{"formula": "underdense amorphous InGaZnO4 of density 4.75 g/cm³", "case": "O atom (bonded to 2 Ga and 1 Zn; 2.91 Å from the defect) at an O vacancy holding one H (charge -1; as H on metal; the missing O was bonded to 2 In and 1 Zn; nearest metals In at 2.1 Å, In at 2.1 Å, Zn at 2.2 Å, Zn at 2.7 Å and Zn at 3.6 Å)", "xc": "LAK on r²SCAN geometries", "remark": "such values missed their lab check; a learned potential made the glass; metals trap two of the electrons, and in HSE06 such forms are almost never as stable as charge +1", "oxygen-17 quadrupolar coupling C_Q [MHz]": -3.84}
{"formula": "gaseous NHCl2", "case": "name: dichloroamine", "xc": "ωB97M-V//ωB97X-D3(BJ)", "remark": "not checked against measurements", "adiabatic ionisation energy [eV]": 9.48, "EA (adiabatic, anion made up of loosely associated fragments) [eV]": 2.26, "anion VDE (anion is a weakly bound complex of fragments) [eV]": 4.32}
{"formula": "anatase TiO2", "case": "Cu-for-Ti substitution (CuTi), charge -2, spin 1/2, about C2v symmetry, nucleus: O with 2 Ti at 1.83 to 1.84 Å and 1 Cu at 2.24 Å, 2.24 Å from the atom with the most spin", "xc": "r²SCAN on HSE06 geometries", "electric quadrupole interaction constant eQV_zz/h of O-17 [MHz]": 0.92, "Voronoi spin population of the atom [electrons]": 0.016}
{"formula": "3C-SiC", "sg": "F-43m, #216", "case": "Mn-for-Si substitution (MnSi), charge +1, 2 unpaired electrons, no free-carrier scattering, 1e20 defects/cm³", "xc": "PBEsol (partly with r²SCAN force constants) + T-matrix and Boltzmann transport", "remark": "the same calculation in r2SCAN missed its lab check on dopants that give free carriers; the defect's scattering is probably a little low; leaves out scattering by the defect's spin or reorientation; may not be converged in the phonon mesh; from a small supercell, whose images affect the defect strongly", "relative decrease in lattice thermal conductivity κL at room temperature [%]": 47, "additional thermal resistivity at room temperature [m K/kW]": 1.8}
{"formula": "SiO adsorbed on Si-terminated Mo3Si(110)", "xc": "detailed balance with unit sticking on rev-vdW-DF2", "remark": "this method missed its lab check on binding energies", "base-10 logarithm of the desorption rate constant in s⁻¹ at 200 °C": -11.7, "base-10 logarithm of the desorption rate constant in s⁻¹ at 300 °C": -6.8, "base-10 logarithm of the desorption rate constant in s⁻¹ at 400 °C": -3.4}
{"formula": "Al2Ti", "sg": "Cmmm", "case": "0.2 at.% excess Ti, with the a axis shorter than b", "xc": "PBEsol + transition-state theory with r²SCAN vibrations", "remark": "the same calculation in r2SCAN missed its lab check on diffusion in compounds; a lower path may exist", "diffusion activation energy Q of Al in the c direction at 300 °C (net atomic transport, not tracer) [eV]": 2.42, "base-10 logarithm of the net-transport diffusion coefficient of aluminum along [001], as distinct from its tracer value, in cm²/s at 100 °C": -35.2, "base-10 logarithm of the net-transport diffusion coefficient of aluminum along [001], as distinct from its tracer value, in cm²/s at 300 °C": -23.8, "base-10 logarithm of the net-transport diffusion coefficient of aluminum along [001], as distinct from its tracer value, in cm²/s at 400 °C": -20.6}
{"formula": "Si DB with Si_2O backbonding near the Al2O3/Si(001) interface", "case": "0.6 Å into the Si from interface 1, the upper (001) face of Si against Al2O3, total charge 0, reaction: Si-H → bare Si + H in a nearby bond", "xc": "r2SCAN", "remark": "one path at one site in one model; more than one step, with one saddle converged; only H's modes are counted; the same calculation in HSE06 missed its lab check", "ZPE correction to the forward barrier (H) [eV]": -0.063, "zero-point energy contribution to the forward reaction barrier for deuterium [eV]": -0.045, "ZPVE correction to the reverse reaction barrier with H [eV]": -0.060, "zero-point vibrational energy correction to the reverse activation barrier, deuterium isotope [eV]": -0.043, "ZPE correction to ΔE_rxn with ordinary hydrogen (protium) [eV]": -0.003, "ZPE correction to ΔE_rxn with D in place of H [eV]": -0.002}
{"formula": "reaction Ni(dmap)* → Ni* + dmap* on Si-terminated NiSi2(111)", "case": "dmap: 1-dimethylamino-2-propoxide", "xc": "harmonic transition-state theory on r²SCAN+rVV10//rev-vdW-DF2", "remark": "the same calculation in rev-vdW-DF2 missed its lab check on barriers; no saddle was found on the path", "log10 of the forward rate coefficient in s⁻¹ at 200 °C": 7.9, "log10 of the forward rate coefficient in s⁻¹ at 300 °C": 9.1, "log10 of the forward rate coefficient in s⁻¹ at 400 °C": 10.0, "log10 kb (s⁻¹ per site, unit coverages) at 300 °C": 10.5}
{"formula": "Ir", "sg": "Fm-3m, #225", "case": "Zn solute substituting for Ir at the 60° dislocation with Burgers vector 1/2⟨110⟩, Burgers vector 1/2⟨110⟩, line along ⟨110⟩, glide plane (111), one defect per 8.1 Å of line", "xc": "PBEsol", "distance between Zn and its closest neighboring atom at the core [Å]": 2.61, "Löwdin charge on Zn at the dislocation core [e]": 1.02, "lowest-energy site to core center distance [Å]": 4.2, "excess Voronoi cell volume at its preferred segregation site in the solute-free core [%]": 8.2}
{"formula": "free-standing ZrO2 slab (parent phase: monoclinic P21/c, orientation: (-101), cation layers: 4)", "case": "bare", "xc": "r²SCAN+rVV10", "remark": "not checked against measurements; the film left that phase as it relaxed, and what it became depends on the search", "mean d(M–O_2c) at the surface [Å]": 2.01, "mean net Bader charge of surface O coordinated to 2 metal atoms [e]": -1.30, "mean d(M–O_3c) at the surface [Å]": 2.12, "mean net Bader charge of surface O coordinated to 3 metal atoms [e]": -1.30}
{"formula": "interstitial In in amorphous SiOCN containing 11% H", "case": "mean over cells' lowest sites", "xc": "PBEsol on r²SCAN geometries", "remark": "not checked against measurements; the glass is a bond-switching model", "(0/1+) CTL above the VBM [eV]": 2.90}
{"formula": "bare Cu(111) slab", "case": "Br atom (in Br2Sn; bonded to Sn, and to 3 Cu of the surface; one of 2 alike) of reacted SnBr4 (split into Br2Sn (on Cu) and 2 × Br (on Cu)), coverage 1.14 per nm²", "xc": "r²SCAN on r²SCAN+rVV10 geometries", "remark": "other products may be lower", "initial-state Bader charge of Br (no core hole) [e]": -0.48, "QTAIM charge of Br in the presence of the core hole, including the hole's charge [e]": 0.00, "extra electrons in the adsorbate's Bader volumes with the core hole relative to the ground state (overestimate of charge transfer)": 0.69}
{"formula": "bare Ru(0001)", "case": "HfCl4 adsorbed on a full inhibitor layer of pivalic acid (bound by tBuCOOH → C5H9O2* + ½ H2; 3.8 per nm²), 1.57 nm² cell", "xc": "r²SCAN+rVV10", "d_min(Hf_molecule–H_inhibitor) [Å]": 3.05, "z-position of the precursor Hf relative to the top heavy atom of the undisturbed layer [Å]": 1.7, "total Bader charge of the adsorbed molecule [e]": 0.01}
{"formula": "surface-bound CH3NCH2 on aluminum-terminated Al3Ta(110)", "xc": "r²SCAN+rVV10//rev-vdW-DF2", "remark": "the same calculation in rev-vdW-DF2 missed its lab check", "Ead (negative = bound) [eV]": -1.65, "formation energy relative to CH4(g), NH3(g) and H2(g) [eV]": 1.84}
{"formula": "gas-phase reaction WCl5(OH) → WCl4(OH) + Cl", "xc": "a collision-limit estimate on ωB97M-V//PBE0-D3(BJ)", "remark": "not checked against measurements", "log10 of the upper limit to the high-pressure-limit rate constant (s⁻¹) at 200 °C": -3.1, "log10 of the upper limit to the high-pressure-limit rate constant (s⁻¹) at 300 °C": 0.4, "log10 of the upper limit to the high-pressure-limit rate constant (s⁻¹) at 400 °C": 2.9}
{"formula": "tetragonal (P42/nmc) ZrO2 co-doped with 6.25 at.% Sc and 6.25 at.% V (cation basis)", "case": "stress-free, one quasi-random Zr28Sc2V2O64 cell", "xc": "r2SCAN", "remark": "not checked against measurements; the tetragonal cell is distorted, and is tetragonal only on average", "computed bandgap (counting any defect levels) [eV]": 2.88}
{"formula": "Si", "sg": "Fd-3m, #227", "case": "Sb_Si at the ESF on the (111) plane, charge +1, relative to its site in the bulk", "xc": "r²SCAN (VASP)", "remark": "not checked against measurements", "relative energy of the site with local cubic stacking at a distance of 1.2 Å from the middle of the fault [eV]": -0.002, "relative energy of the site with local hexagonal stacking at a distance of 2.0 Å from the middle of the fault [eV]": -0.054, "relative energy of the site with local hexagonal stacking at a distance of 4.3 Å from the middle of the fault [eV]": -0.052, "relative energy of the site with local cubic stacking at a distance of 5.1 Å from the middle of the fault [eV]": -0.006, "relative energy of the site with local cubic stacking at a distance of 13.8 Å from the middle of the fault [eV]": -0.001}
{"formula": "Ni(cyclo[CCHCHCHCH])(CH2CHCH2) adsorbed on Al/Ni-terminated NiAl(110) precovered with 12.8 Al per nm²", "case": "0.94 nm² cell", "xc": "optB88-vdW//rev-vdW-DF2", "remark": "the same calculation in rev-vdW-DF2 missed its lab check on clean surfaces; the surface itself rearranges; an adsorbed state may be short-lived", "formation energy E_f with respect to solid nickel and gaseous CH4 and H2 [eV]": 7.80, "change in adsorbate binding energy from the clean surface (positive = weakened, negative = strengthened) [eV]": -0.91}
{"formula": "Hf-doped wurtzite Al0.75Sc0.25N with Hf on 12.5% of cation sites and charge-compensating vacancies on 4.17% of cation sites", "case": "stress-free, one quasi-random Al28Sc12Hf6N48 cell", "xc": "HSE06", "static dielectric constant perpendicular to c at fixed strain": 9.71, "static dielectric tensor component ε33 at fixed strain": 17.03}
{"formula": "V(110)/w-AlN(0001)/V(110) capacitor in short circuit", "case": "8 cation planes thick, bcc V strained to fit the film, abrupt single-domain model, at the interface that the polarization points toward", "xc": "r²SCAN+rVV10", "remark": "not checked against measurements", "distance between the film's outermost cation plane and the first electrode plane [Å]": 2.56, "out-of-plane buckling of the electrode's atomic layer adjacent to the film [Å]": 0.34, "net Bader charge on the half of the electrode adjacent to the interface [e/nm²]": -0.82, "average Bader charge per N atom in the film's outermost N layer [e]": -2.41, "Δz_max of the film's N beyond its outermost cations [Å]": -0.63}
{"formula": "interstitial H in amorphous In-Ga-Zn oxide (In:Ga:Zn = 1:1:2)", "case": "charge +1, as a hydroxyl whose O is bonded to Zn at 1.98 Å, In at 2.19 Å, In at 2.53 Å, with the next O 2.46 Å from H", "xc": "r2SCAN", "remark": "a learned potential made the glass; this method's wavenumbers just missed their lab check", "harmonic wavenumber of the O–H stretching mode [cm^-1]": 3684, "length of the O–H bond [Å]": 0.970, "H Bader charge [e]": 0.58}
{"formula": "gas-phase dissociative electron attachment e⁻ + nBu → nPr⁻ + CH2", "case": "parent molecule: butyl radical", "xc": "PBE0-D3(BJ)//ωB97X-D3(BJ)", "remark": "not checked against measurements", "thermodynamic energy threshold E_thr at 0 K [eV]": 4.34}
{"formula": "HfO2 in the polar orthorhombic Pca2_1 structure with Y replacing 6.25% and Si replacing 3.12% of the cations, charge-balanced by vacancies on 1.56% of the O sites", "case": "stress-free, one quasi-random Hf29Y2SiO63 cell, uniform polarization reversal with oxygen crossing the cation planes, through Pbcm", "xc": "r²SCAN+rVV10", "remark": "this method missed its lab check; real films switch at far lower fields", "intrinsic coercive field for forward switching, from the steepest slope of the energy path [MV/cm]": 20.5, "Ec (intrinsic, max. path slope, backward) [MV/cm]": 22.2}
{"formula": "RuCp2 adsorbed on α-cristobalite SiO2(101) with 2.4 OSiMe3 and 2.4 OH per nm²", "case": "coverage 0.61 per nm², intact", "xc": "r²SCAN+rVV10", "remark": "one of several forms of this termination", "deformation energy of the surface [eV]": 0.02, "distortion energy of the adsorbate, E_dist,ads [eV]": 0.00, "interaction energy of adsorbate and substrate frozen in their adsorbed geometries [eV]": -0.51, "nonlocal vdW term of the adsorption energy [eV]": -0.36}
{"formula": "amorphous gallium-zinc oxide (5:1 Ga:Zn)", "case": "O atom (bonded to 3 Ga and 1 Zn; 4.00 Å from the defect) at interstitial H (charge +1; as a hydroxyl; nearest metals Ga at 2.5 Å, Zn at 2.6 Å, Ga at 2.8 Å, Ga at 3.4 Å and Zn at 3.5 Å)", "xc": "r2SCAN", "remark": "such values missed their lab check; a learned potential made the glass; includes a lasting rearrangement of the glass", "oxygen-17 quadrupolar coupling C_Q [MHz]": -1.78, "quadrupolar asymmetry parameter ηQ": 0.54}
{"formula": "the aqueous cleavage of the Si-O bond of SiH2(SiH3)-OH (a cluster model of silicon) by HF", "case": "3 further explicit waters, etchant at 1 mol/L, associative path", "xc": "ωB97M-V/C-PCM//B3LYP-D4", "remark": "this method missed its lab check", "Gibbs free energy barrier at 25 °C (largest rise from the reactants or any preceding minimum) [kJ mol⁻¹]": 65.3, "decadic logarithm of the Eyring–Polanyi rate per bond in s⁻¹ at 25 °C with etchant at 1 mol dm⁻³": 1.4}
{"formula": "TiO2 in the rutile structure with Sn occupying 1 of the Ti sites in 8 formula units", "case": "(101) film clamped to the lattice of MoO2, space group P1, the ideal rutile cell's axes", "xc": "PBEsol", "remark": "the same calculation in PBEsol on the r2SCAN+rVV10 structure missed its lab check; for one orientation of the dopants", "optical relative permittivity parallel to a": 6.00, "electronic dielectric constant ε∞ along b": 6.20, "optical-frequency dielectric constant for E ∥ c": 7.75}
{"formula": "fragmentation of adsorbed SiClCH3 into CH3 and SiCl adspecies on Si-terminated t-WSi2(112)", "xc": "harmonic transition-state theory on rev-vdW-DF2", "remark": "this method missed its lab check on barriers; the surface itself rearranges; a much lower path may exist", "log10 of the forward rate coefficient in s⁻¹ at 200 °C": -0.3, "log10 of the forward rate coefficient in s⁻¹ at 300 °C": 2.0, "log10 of the forward rate coefficient in s⁻¹ at 400 °C": 3.6, "log10 kb (s⁻¹ per site, unit coverages) at 300 °C": 0.7}
{"formula": "P-doped wurtzite GaN (4.17% anion substitution)", "case": "stress-free, Ga48P2N46 cell", "xc": "r2SCAN", "remark": "not checked against measurements", "lattice constant a [Å]": 3.211, "c-axis lattice constant [Å]": 5.231}
{"formula": "gas-phase electron-impact dissociative ionization e + AlH(NH2)2 → AlH(NH2)⁺ + NH2 + 2e", "xc": "ωB97M-V//ωB97X-D3(BJ)", "remark": "not checked against measurements", "thermodynamic energy threshold E_thr at 0 K [eV]": 11.39}
{"formula": "H-passivated Al0.25Ga0.75N(0001), except at the reaction site", "case": "reaction NH3(g) + CH3* → NH2* + CH4(g) (exchange with a surface group; the molecule's H atom bonds to the surface group's C atom, and the rest of the molecule stays on the surface) at a surface Ga atom, H on three top atoms in four, a neighbouring Ga bears H, 1.04 nm² cell", "xc": "r²SCAN+rVV10", "remark": "one random arrangement of the alloy", "Bader charge of the reacting Ga atom at the transition state [e]": 1.64, "Bader charge of the reacting C atom at the transition state [e]": -0.43, "Bader charge of the reacting N atom at the transition state [e]": -1.26, "Bader charge of the reacting H atom at the transition state [e]": 0.33}
{"formula": "(CH3)3SiN(CH3)2 adsorbed on bare Mo(110)", "case": "coverage 0.89 per nm², intact", "xc": "r²SCAN+rVV10", "remark": "this method missed its lab check; at best metastable, as a reacted form is lower in r2SCAN+rVV10", "energy of adsorption, negative when adsorption is favorable [eV]": -1.33}